Relaxed structures from a DFT study of these cases:
- an O vacancy with added F near the interface of SiO2 on the polar faces of Al0.25Ga0.75N
- an O vacancy near the interface of SiO2 on the polar faces of Al0.25Ga0.75N

They can include metastable forms and reference structures, such as a clean host or a free molecule. Learned potentials proposed many of the starting structures, and made any amorphous part.

A periodic cell (Al20FGa59H6N75O73Si33, charge -1), relaxed in r2SCAN:
267
Lattice="11.4786 0 0 -0.4415 11.4701 0 0.8757 -0.6175 24.9292" pbc="T T T"
N 2.289 8.836 0.45
N 8.495 7.175 0.466
N 4.617 11.064 0.569
N 9.398 4.151 0.684
N 6.239 4.889 0.744
N 3.3 5.718 0.741
N 0.156 6.439 0.701
N 5.424 7.931 0.688
N 1.034 3.389 0.846
N 10.751 9.56 0.838
N 7.778 10.325 0.825
N 1.874 0.403 0.851
N 10.371 1.13 0.922
N 7.221 1.9 0.859
N 4.129 2.692 0.942
Ga 8.028 5.407 1.239
Ga 10.29 7.705 1.217
Ga 4.092 9.301 1.201
Ga 6.783 0.078 1.332
Ga 3.739 0.843 1.29
Ga 11.152 4.695 1.33
Ga 1.914 7.026 1.264
Ga 7.223 8.512 1.289
Al 1.048 10.06 1.282
Al 0.594 1.648 1.444
Ga 9.01 2.387 1.398
Ga 2.786 3.972 1.423
Al 5.024 6.173 1.376
Al 9.479 10.852 1.42
Ga 5.906 3.167 1.492
N 8.037 5.448 3.237
N 10.275 7.719 3.205
N 7.163 8.483 3.247
N 4.107 9.225 3.215
N 1.102 9.981 3.199
N 6.774 0.085 3.291
N 3.726 0.852 3.275
N 0.629 1.641 3.312
N 8.975 2.401 3.345
N 11.171 4.686 3.281
N 5.011 6.217 3.28
N 1.973 7.011 3.257
N 9.445 10.792 3.299
N 5.91 3.203 3.407
N 2.81 3.994 3.359
Ga 1.952 0.326 3.872
Ga 10.327 1.12 3.921
Ga 4.123 2.649 3.94
Ga 1.033 3.432 3.942
Ga 9.393 4.208 3.918
Al 6.322 4.974 3.916
Al 3.265 5.746 3.904
Ga 0.164 6.479 3.868
Ga 8.517 7.22 3.886
Al 5.427 7.988 3.859
Al 2.385 8.758 3.878
Ga 10.782 9.498 3.856
Ga 7.662 10.272 3.906
Ga 4.573 11.019 3.909
Ga 7.21 1.869 3.96
N 1.943 0.337 5.819
N 6.329 4.97 5.814
N 3.238 5.753 5.81
N 0.191 6.448 5.846
N 8.529 7.242 5.844
N 5.419 8.024 5.776
N 2.41 8.736 5.808
N 10.781 9.509 5.807
N 10.325 1.109 5.858
N 7.194 1.835 5.898
N 4.119 2.646 5.881
N 1 3.441 5.876
N 9.446 4.211 5.87
N 7.627 10.306 5.867
N 4.603 11.005 5.88
Al 1.933 6.98 6.42
Ga 9.437 10.777 6.442
Al 6.769 0.084 6.481
Ga 3.705 0.838 6.478
Ga 0.623 1.619 6.471
Ga 8.984 2.393 6.453
Ga 5.901 3.183 6.489
Ga 2.788 3.956 6.458
Al 11.189 4.694 6.451
Ga 8.083 5.459 6.516
Ga 5.015 6.244 6.504
Ga 10.31 7.739 6.457
Ga 7.18 8.502 6.493
Al 4.146 9.252 6.452
Ga 1.063 10.029 6.456
N 11.193 4.665 8.335
N 1.939 6.955 8.321
N 6.768 0.103 8.378
N 3.682 0.883 8.431
N 0.661 1.572 8.415
N 8.982 2.377 8.374
N 5.871 3.222 8.445
N 2.821 3.914 8.396
N 10.289 7.765 8.406
N 4.186 9.225 8.368
N 1.079 10.091 8.424
N 9.45 10.761 8.378
N 8.038 5.436 8.47
N 5.067 6.239 8.502
N 7.141 8.473 8.46
Ga 0.132 6.459 8.95
Ga 2.389 8.75 8.927
Ga 10.319 1.095 8.973
Ga 7.211 1.905 9.03
Al 4.126 2.669 8.957
Ga 1.041 3.388 9.04
Ga 9.425 4.16 9.015
Ga 3.28 5.68 9.046
Ga 7.669 10.276 8.997
Ga 4.567 11.041 9.034
Al 1.972 0.367 9.056
Al 6.323 4.942 9.147
Ga 8.525 7.232 9.103
Ga 10.788 9.533 9.077
Al 5.43 7.999 9.158
N 4.098 2.715 10.793
N 10.313 1.11 10.874
N 9.442 4.093 10.921
N 0.168 6.481 10.873
N 2.374 8.677 10.865
N 7.71 10.279 10.91
N 2.01 0.388 11.006
N 7.255 1.909 10.985
N 1.003 3.305 10.982
N 3.211 5.713 11.032
N 8.55 7.228 11.043
N 4.546 11.019 11.013
N 6.317 4.918 11.113
N 10.841 9.571 11.074
Al 1.887 6.945 11.222
N 5.355 8.065 11.152
Ga 6.807 0.096 11.514
Ga 11.203 4.662 11.527
Ga 9.447 10.824 11.548
Ga 3.827 0.997 11.571
Al 0.564 1.537 11.562
Al 9.029 2.361 11.552
Ga 5.817 3.064 11.62
Ga 1.195 10.05 11.569
Ga 2.758 3.879 11.673
Ga 8.166 5.392 11.663
Ga 10.342 7.731 11.748
Ga 7.231 8.526 11.677
Al 3.964 9.334 11.667
Ga 4.979 6.2 11.844
O 5.001 1.911 13.068
O 2.751 9.772 13.102
O 11.734 0.964 13.18
O 9.316 2.118 13.238
H 2.814 3.759 13.19
O 6.973 -0.087 13.281
O 11.377 5.115 13.265
H 10.548 7.847 13.261
O 8.688 5.204 13.372
O 7.568 8.893 13.438
O 4.971 6 13.666
O 9.127 11.017 13.673
Si 10.31 1.075 13.948
Si 7.549 10.391 14.014
Si 10.072 5.197 14.2
O 3.196 7.63 14.537
Si 5.145 2.204 14.705
O 6.33 3.351 14.747
Si 3.076 9.231 14.657
O 4.532 9.88 14.88
Si 4.073 6.31 14.989
O 3.697 2.66 15.249
O 10.132 3.968 15.234
O 2.97 5.148 15.249
O 10.082 6.525 15.159
O 10.574 1.411 15.494
O 7.022 10.479 15.544
O 5.562 0.899 15.574
O 1.099 3.148 15.632
O 7.698 5.646 15.824
O 2.014 9.586 15.807
Si 5.449 10.809 15.844
Si 2.618 3.697 15.92
Si 11.028 2.903 16.03
Si 7.035 4.136 16.012
Si 8.924 6.681 16.264
O 4.916 6.63 16.372
O 8.748 8.308 16.498
O 11.059 9.719 16.595
O 8.06 3.096 16.7
O 5.808 4.333 17.034
Si 1.096 9.463 17.16
Si 9.623 9.428 17.305
O 5.066 10.318 17.331
O 2.681 3.786 17.477
O 10.524 2.981 17.583
O 8.803 10.809 17.556
Si 5.45 5.764 17.704
O 9.39 6.163 17.722
O 1.134 8.034 17.923
Si 8.951 2.976 18.051
O 1.625 10.619 18.184
O 6.842 6.273 18.458
O 8.61 1.588 18.796
O 1.853 5.628 18.787
O 4.317 5.62 18.805
O 10.021 8.974 18.813
Si 8.627 -0.007 18.921
Si 3.104 4.454 18.926
Si 8.344 5.785 18.906
Si 5.216 10.516 18.924
O 4.286 3.081 19.122
O 8.516 4.172 19.071
Si 1.373 7.047 19.232
O 6.736 10.856 19.226
F 4.797 0.319 19.265
Si 1.994 -0.316 19.735
O 4.684 9.246 19.778
O 2.309 1.239 19.898
O 2.477 7.805 20.148
O 9.49 -0.472 20.209
O 11.508 6.857 20.177
Si 10.201 9.877 20.163
Si 3.369 2.457 20.267
O 8.829 6.543 20.25
O 11.559 10.72 20.26
O 2.468 3.826 20.385
Si 3.379 8.986 20.729
O 2.556 10.369 20.73
Si 10.155 7.132 20.987
O 10.062 8.731 21.284
O 4.266 2.014 21.558
O 5.771 -0.22 22.023
O 3.685 8.61 22.291
Si 5.205 1.194 22.539
O 10.076 6.453 22.505
O 6.161 8.655 23.179
O 5.351 4.183 23.25
O 11.468 4.28 23.29
O 1.535 7.313 23.26
O 6.429 1.922 23.354
O 10.192 1.91 23.384
O 8.772 4.095 23.382
O 2.755 4.684 23.402
O 7.398 6.262 23.387
O 8.197 -0.557 23.544
O 1.554 0.882 23.493
O 8.747 8.334 23.549
Ga 5.999 10.41 23.472
O 4.69 6.602 23.558
Si 8.96 6.746 23.64
Si 2.69 8.371 23.554
O 1.993 9.857 23.64
O 10.338 10.353 23.612
O 4.142 0.623 23.722
Ga 7.015 3.691 23.712
Ga 1.191 5.564 23.652
Si 10.203 3.457 23.792
Si 6.154 7.243 23.835
Ga 11.288 0.593 23.863
Si 4.21 5.073 23.865
Si 2.721 -0.067 24.011
Si 8.859 9.862 23.975
H 1.944 2.768 24.749
H 11.578 9.034 24.745
H 8.06 1.255 24.762
H 5.102 2.114 24.856

A periodic cell (Al20FGa59H6N75O73Si33, net moment 1 μB), relaxed in r2SCAN:
267
Lattice="11.4786 0 0 -0.4415 11.4701 0 0.8757 -0.6175 24.9292" pbc="T T T"
N 2.296 8.833 0.443
N 8.501 7.18 0.469
N 4.624 11.065 0.59
N 9.408 4.154 0.687
N 3.294 5.71 0.742
N 0.162 6.441 0.72
N 5.425 7.928 0.695
N 1.894 0.415 0.84
N 1.039 3.391 0.85
N 6.247 4.891 0.752
N 10.766 9.57 0.838
N 7.789 10.319 0.831
N 10.379 1.131 0.928
N 7.232 1.899 0.87
N 4.14 2.692 0.957
Ga 8.037 5.41 1.249
Ga 10.298 7.715 1.229
Ga 4.096 9.297 1.215
Ga 3.75 0.847 1.32
Ga 11.158 4.694 1.347
Ga 1.921 7.027 1.278
Ga 7.226 8.511 1.304
Al 1.062 10.069 1.284
Ga 6.798 0.081 1.351
Ga 9.019 2.391 1.409
Ga 2.79 3.967 1.44
Al 5.024 6.168 1.385
Al 9.489 10.853 1.432
Al 0.603 1.65 1.45
Ga 5.917 3.166 1.503
N 8.043 5.451 3.243
N 10.28 7.724 3.212
N 4.112 9.226 3.222
N 1.11 9.987 3.2
N 6.782 0.086 3.302
N 3.733 0.854 3.291
N 0.636 1.642 3.317
N 11.177 4.688 3.292
N 5.014 6.217 3.285
N 1.979 7.015 3.265
N 7.168 8.484 3.255
N 9.451 10.795 3.307
N 8.982 2.405 3.353
N 5.917 3.205 3.416
N 2.814 3.995 3.371
Ga 1.956 0.33 3.885
Ga 10.333 1.123 3.931
Ga 9.398 4.21 3.93
Al 6.328 4.976 3.925
Al 3.269 5.748 3.915
Ga 0.169 6.482 3.877
Ga 8.523 7.223 3.896
Al 5.432 7.988 3.867
Al 2.389 8.762 3.887
Ga 10.789 9.503 3.864
Ga 7.67 10.273 3.918
Ga 4.581 11.019 3.921
Ga 7.218 1.872 3.971
Ga 4.13 2.654 3.953
Ga 1.037 3.432 3.953
N 1.946 0.342 5.829
N 6.334 4.973 5.822
N 3.241 5.757 5.818
N 5.424 8.027 5.782
N 2.413 8.74 5.815
N 10.785 9.513 5.814
N 10.329 1.113 5.867
N 7.2 1.839 5.908
N 4.124 2.65 5.892
N 1.003 3.444 5.885
N 9.45 4.215 5.879
N 0.194 6.452 5.854
N 8.533 7.246 5.852
N 7.633 10.309 5.877
N 4.608 11.008 5.889
Al 1.935 6.983 6.426
Al 6.775 0.088 6.488
Ga 3.709 0.842 6.485
Ga 0.625 1.623 6.482
Ga 8.99 2.397 6.463
Ga 5.907 3.187 6.497
Ga 2.79 3.959 6.465
Al 11.191 4.698 6.46
Ga 8.088 5.463 6.524
Ga 5.02 6.247 6.509
Ga 10.313 7.743 6.464
Ga 7.185 8.506 6.502
Al 4.151 9.255 6.457
Ga 1.066 10.033 6.462
Ga 9.441 10.781 6.452
N 11.194 4.669 8.346
N 1.939 6.959 8.328
N 6.772 0.107 8.385
N 3.683 0.887 8.439
N 0.661 1.578 8.426
N 8.987 2.383 8.385
N 2.821 3.918 8.402
N 10.29 7.77 8.414
N 4.19 9.229 8.373
N 1.079 10.096 8.43
N 9.451 10.768 8.39
N 5.875 3.226 8.454
N 8.044 5.442 8.479
N 5.071 6.244 8.507
N 7.145 8.478 8.47
Ga 2.391 8.756 8.922
Ga 10.321 1.102 8.985
Ga 7.217 1.908 9.034
Al 4.126 2.675 8.956
Ga 1.042 3.393 9.049
Ga 9.428 4.165 9.027
Ga 3.284 5.684 9.045
Ga 0.131 6.463 8.954
Ga 7.67 10.281 9.006
Ga 4.571 11.044 9.031
Al 1.97 0.373 9.059
Al 6.328 4.948 9.148
Ga 8.528 7.237 9.112
Ga 10.789 9.537 9.079
Al 5.434 8.003 9.16
N 4.095 2.724 10.794
N 10.313 1.119 10.892
N 9.444 4.101 10.938
N 0.168 6.486 10.881
N 2.374 8.683 10.859
N 7.707 10.286 10.924
N 2.004 0.393 11.012
N 7.261 1.912 10.991
N 1.003 3.311 10.996
N 3.214 5.72 11.034
N 4.546 11.023 11.013
N 6.321 4.926 11.116
N 8.551 7.235 11.055
N 10.839 9.576 11.081
Al 1.889 6.952 11.208
N 5.356 8.068 11.161
Ga 6.804 0.104 11.524
Ga 3.821 0.998 11.545
Ga 11.206 4.671 11.538
Ga 9.446 10.83 11.545
Al 0.562 1.544 11.578
Al 9.029 2.369 11.568
Ga 5.823 3.072 11.598
Ga 1.192 10.053 11.562
Ga 2.759 3.889 11.671
Ga 8.17 5.4 11.672
Ga 7.234 8.533 11.688
Al 3.963 9.337 11.653
Ga 4.98 6.204 11.835
Ga 10.345 7.738 11.753
O 5.029 1.912 13.045
O 2.731 9.775 13.092
O 11.726 0.985 13.205
H 2.809 3.788 13.191
O 6.949 -0.086 13.296
O 9.309 2.138 13.262
O 11.379 5.13 13.282
H 10.552 7.856 13.266
O 8.685 5.221 13.391
O 7.562 8.902 13.455
O 4.962 5.981 13.667
O 9.106 11.039 13.727
Si 10.301 1.092 13.971
Si 7.529 10.399 14.032
Si 10.072 5.226 14.21
O 3.188 7.629 14.523
Si 3.022 9.227 14.637
Si 5.168 2.203 14.663
O 6.352 3.345 14.747
O 4.449 9.903 14.93
Si 4.077 6.328 14.977
O 3.699 2.659 15.175
O 10.063 6.555 15.178
O 10.147 4.007 15.263
O 2.976 5.174 15.321
O 10.591 1.45 15.519
O 5.551 0.922 15.576
O 6.964 10.463 15.558
O 1.888 9.519 15.744
O 1.122 3.202 15.764
O 7.681 5.647 15.837
Si 2.672 3.684 15.894
Si 5.402 10.828 15.855
Si 7.043 4.13 16.01
Si 11.025 2.939 16.064
Si 8.895 6.692 16.27
O 4.919 6.673 16.363
O 8.648 8.303 16.527
O 10.932 9.707 16.579
O 8.056 3.108 16.744
O 5.794 4.35 17.011
Si 0.971 9.375 17.083
Si 9.504 9.437 17.325
O 4.985 10.403 17.356
O 2.967 3.663 17.465
O 10.527 3.031 17.619
O 8.641 10.787 17.62
Si 5.46 5.789 17.659
O 9.364 6.183 17.735
O 1.017 7.918 17.825
Si 8.956 3.013 18.092
O 1.534 10.477 18.148
O 6.806 6.282 18.479
O 4.278 5.599 18.738
Si 3.006 4.577 18.788
O 1.69 5.519 18.808
O 9.975 9 18.82
O 8.665 1.625 18.854
Si 8.323 5.819 18.925
Si 5.039 10.664 18.943
Si 8.503 0.039 18.97
F 5.104 2.679 19.016
O 8.506 4.21 19.108
Si 1.268 7.024 19.181
O 6.967 -0.334 19.269
O 4.536 0.496 19.296
Si 1.884 -0.403 19.66
O 2.467 1.132 19.697
O 4.548 9.357 19.76
Si 3.912 2.06 19.929
O 3.06 3.508 19.993
O 2.479 7.718 19.995
O 11.386 10.924 20.141
O 11.46 6.843 20.162
Si 10.109 9.924 20.16
O 8.789 6.618 20.253
O 8.849 10.917 20.256
Si 3.276 8.931 20.692
O 2.303 10.223 20.727
Si 10.125 7.169 21.004
O 10.129 8.775 21.284
O 4.511 1.985 21.429
O 5.763 -0.277 22.087
O 3.624 8.507 22.214
O 10.061 6.47 22.496
Si 5.292 1.183 22.56
O 6.121 8.637 23.179
O 5.333 4.122 23.284
O 11.467 4.306 23.282
O 1.493 7.34 23.284
O 6.513 1.906 23.364
O 10.212 1.923 23.377
O 8.784 4.111 23.387
O 2.748 4.714 23.363
O 7.396 6.254 23.393
O 1.549 0.872 23.479
O 8.735 8.335 23.535
Ga 6.017 10.381 23.532
O 8.206 -0.566 23.553
O 4.701 6.571 23.552
Si 2.69 8.365 23.551
O 2.092 9.888 23.609
O 10.345 10.352 23.609
O 4.125 0.744 23.686
Ga 7.029 3.694 23.732
Ga 1.187 5.582 23.692
Si 8.955 6.745 23.652
Si 10.213 3.467 23.797
Si 6.151 7.23 23.847
Ga 11.288 0.595 23.879
Si 4.205 5.052 23.871
Si 2.749 -0.029 24.003
Si 8.871 9.857 23.986
H 11.584 9.038 24.745
H 8.063 1.257 24.773
H 1.95 2.771 24.754
H 5.087 2.115 24.872

A periodic cell (Al20FGa59H6N75O73Si33, net moment 1 μB), relaxed in r2SCAN:
267
Lattice="11.4786 0 0 -0.4415 11.4701 0 0.8757 -0.6175 24.9292" pbc="T T T"
N 2.294 8.843 0.44
N 8.5 7.177 0.477
N 4.621 11.075 0.582
N 9.407 4.158 0.686
N 6.242 4.895 0.746
N 3.291 5.716 0.744
N 0.16 6.447 0.719
N 5.425 7.935 0.699
N 1.896 0.42 0.821
N 1.037 3.396 0.846
N 10.765 9.575 0.836
N 7.786 10.33 0.834
N 10.376 1.134 0.921
N 7.229 1.905 0.862
N 4.136 2.693 0.943
Ga 10.296 7.72 1.23
Ga 4.096 9.306 1.211
Ga 6.794 0.088 1.348
Ga 3.747 0.851 1.318
Ga 11.157 4.699 1.345
Ga 8.033 5.41 1.251
Ga 1.919 7.035 1.277
Ga 7.226 8.518 1.303
Al 1.061 10.076 1.283
Al 0.602 1.653 1.439
Ga 9.017 2.394 1.404
Ga 2.789 3.97 1.435
Al 5.022 6.174 1.384
Al 9.487 10.859 1.431
Ga 5.912 3.171 1.495
N 8.04 5.453 3.244
N 10.279 7.728 3.212
N 4.111 9.232 3.22
N 1.109 9.993 3.197
N 6.78 0.092 3.3
N 3.73 0.859 3.287
N 0.635 1.645 3.308
N 8.98 2.408 3.349
N 11.176 4.692 3.291
N 5.012 6.221 3.285
N 1.977 7.02 3.264
N 7.167 8.489 3.256
N 9.45 10.799 3.306
N 5.915 3.208 3.41
N 2.813 3.998 3.367
Ga 1.954 0.335 3.883
Ga 10.332 1.128 3.927
Ga 1.036 3.435 3.95
Ga 9.396 4.213 3.929
Al 6.325 4.979 3.924
Al 3.267 5.752 3.913
Ga 0.168 6.486 3.877
Ga 8.521 7.226 3.895
Al 5.431 7.993 3.866
Al 2.388 8.767 3.885
Ga 10.788 9.507 3.864
Ga 7.668 10.277 3.917
Ga 4.579 11.024 3.92
Ga 7.216 1.877 3.969
Ga 4.129 2.658 3.951
N 1.945 0.345 5.828
N 6.332 4.975 5.822
N 3.239 5.759 5.818
N 5.423 8.03 5.782
N 2.412 8.744 5.815
N 10.784 9.516 5.815
N 10.328 1.117 5.865
N 7.198 1.843 5.906
N 4.123 2.653 5.89
N 1.002 3.446 5.883
N 9.448 4.217 5.879
N 0.193 6.454 5.854
N 8.532 7.248 5.852
N 7.631 10.313 5.877
N 4.606 11.012 5.888
Al 1.934 6.986 6.427
Al 6.774 0.092 6.488
Ga 3.708 0.845 6.485
Ga 0.624 1.626 6.481
Ga 8.988 2.4 6.463
Ga 5.905 3.19 6.499
Ga 2.789 3.961 6.465
Al 11.191 4.7 6.459
Ga 8.086 5.466 6.524
Ga 5.018 6.25 6.509
Ga 10.312 7.745 6.465
Ga 7.184 8.508 6.501
Al 4.15 9.258 6.457
Ga 1.065 10.036 6.462
Ga 9.44 10.785 6.45
N 11.193 4.671 8.345
N 1.938 6.962 8.33
N 6.772 0.111 8.386
N 3.683 0.89 8.438
N 0.66 1.58 8.425
N 8.985 2.384 8.386
N 2.822 3.919 8.402
N 10.289 7.769 8.415
N 4.19 9.232 8.374
N 1.079 10.098 8.432
N 9.45 10.771 8.388
N 5.873 3.228 8.456
N 8.041 5.443 8.48
N 5.069 6.245 8.509
N 7.145 8.479 8.47
Ga 2.392 8.758 8.925
Ga 10.32 1.104 8.986
Ga 7.214 1.911 9.039
Al 4.126 2.676 8.962
Ga 1.042 3.396 9.046
Ga 9.426 4.167 9.026
Ga 3.283 5.686 9.045
Ga 0.131 6.464 8.958
Ga 7.67 10.283 9.004
Ga 4.57 11.048 9.034
Al 1.972 0.376 9.058
Ga 8.527 7.236 9.115
Ga 10.786 9.538 9.077
Al 6.326 4.949 9.152
Al 5.433 8.006 9.161
N 4.094 2.722 10.801
N 10.313 1.12 10.892
N 9.442 4.102 10.935
N 0.168 6.485 10.887
N 2.374 8.687 10.867
N 7.709 10.286 10.921
N 2.006 0.395 11.01
N 7.258 1.916 10.999
N 1.005 3.314 10.992
N 3.212 5.72 11.033
N 4.548 11.027 11.013
N 6.317 4.925 11.123
N 8.551 7.23 11.061
N 10.836 9.575 11.078
Al 1.889 6.954 11.213
N 5.358 8.07 11.16
Ga 6.806 0.103 11.522
Ga 11.204 4.669 11.537
Ga 1.187 10.056 11.547
Ga 9.446 10.831 11.546
Ga 3.822 0.997 11.566
Al 0.566 1.549 11.572
Al 9.03 2.372 11.571
Ga 5.816 3.07 11.611
Ga 2.758 3.89 11.675
Ga 8.167 5.394 11.68
Ga 7.235 8.533 11.687
Al 3.968 9.343 11.659
Ga 4.976 6.207 11.832
Ga 10.345 7.738 11.757
O 4.982 1.895 13.071
O 2.775 9.784 13.101
O 11.745 1.001 13.203
H 2.805 3.785 13.197
O 6.97 -0.075 13.294
O 9.322 2.144 13.263
O 11.361 5.098 13.289
H 10.556 7.85 13.27
O 8.667 5.168 13.401
O 7.577 8.908 13.45
O 4.929 5.997 13.664
O 9.13 11.041 13.698
Si 10.318 1.097 13.963
Si 7.554 10.408 14.021
Si 10.057 5.189 14.219
O 3.136 7.624 14.544
Si 3.068 9.234 14.643
Si 5.122 2.176 14.696
O 6.269 3.361 14.758
O 4.533 9.839 14.914
Si 4.041 6.327 14.974
O 3.663 2.625 15.247
O 10.043 6.532 15.165
O 10.149 3.996 15.3
O 2.964 5.152 15.329
O 10.595 1.431 15.515
O 5.534 0.879 15.579
O 7.018 10.483 15.555
O 7.641 5.671 15.831
O 1.994 9.608 15.782
O 1.102 3.188 15.857
Si 2.651 3.679 15.947
Si 5.445 10.794 15.853
Si 6.986 4.155 16.001
Si 10.998 2.908 16.104
O 4.896 6.688 16.349
Si 8.885 6.694 16.263
O 8.709 8.317 16.514
O 11.019 9.722 16.537
O 8.01 3.115 16.681
O 5.768 4.372 17.047
Si 1.051 9.491 17.104
Si 9.595 9.456 17.28
O 5.07 10.31 17.35
O 2.942 3.741 17.525
O 8.807 10.856 17.519
O 10.437 2.946 17.644
Si 5.44 5.832 17.656
O 9.338 6.161 17.726
O 1.086 8.056 17.884
Si 8.848 2.966 18.059
O 1.557 10.633 18.151
O 6.787 6.316 18.47
O 4.57 2.266 18.711
O 1.624 5.624 18.749
O 4.254 5.693 18.742
O 8.427 1.576 18.767
Si 2.953 4.719 18.799
O 10.017 9.031 18.794
Si 8.608 -0.012 18.895
Si 8.288 5.793 18.906
Si 5.286 10.351 18.942
O 8.414 4.175 19.069
Si 1.243 7.116 19.21
O 6.815 10.655 19.235
F 4.9 0.127 19.443
Si 1.993 -0.386 19.723
O 4.713 9.063 19.742
O 2.357 1.173 19.911
Si 3.593 2.235 20.047
O 2.979 3.745 20.09
O 2.465 7.693 20.086
O 9.547 -0.359 20.165
O 11.422 6.93 20.169
Si 10.179 9.916 20.159
O 8.765 6.549 20.25
O 11.585 10.674 20.312
O 2.581 10.25 20.635
Si 3.391 8.863 20.691
Si 10.062 7.174 21.001
O 9.942 8.772 21.266
O 4.499 2.006 21.362
O 5.764 -0.267 22.067
O 3.667 8.49 22.241
Si 5.276 1.199 22.511
O 10.045 6.477 22.495
O 6.131 8.648 23.189
O 6.503 1.921 23.309
O 5.319 4.119 23.282
O 11.464 4.316 23.282
O 1.494 7.353 23.284
O 10.209 1.93 23.375
O 8.781 4.119 23.389
O 2.745 4.723 23.364
O 7.39 6.253 23.397
O 8.208 -0.561 23.544
O 1.539 0.88 23.475
Si 2.695 8.374 23.547
Ga 6.014 10.399 23.52
O 4.108 0.774 23.64
O 4.71 6.571 23.56
O 8.726 8.328 23.569
O 2.102 9.901 23.574
O 10.342 10.347 23.605
Ga 7.021 3.7 23.72
Ga 1.184 5.595 23.69
Si 8.949 6.739 23.662
Si 10.211 3.473 23.797
Ga 11.28 0.593 23.868
Si 4.202 5.058 23.875
Si 6.154 7.239 23.852
Si 2.749 -0.019 23.982
Si 8.867 9.858 23.986
H 1.946 2.779 24.75
H 11.581 9.041 24.743
H 8.066 1.26 24.764
H 5.077 2.112 24.856
